{"formula": "PtNi3SiGe3", "sg": "#6", "xc": "DFT-r2SCAN", "mean distance from the Pt site to its 10 nearest neighbours [Å]": 2.627}